Simulation summary

When Li2AuSb [F-43m] is calculated with r2SCAN+rVV10, the formation energy from the elements is -0.6 eV/atom.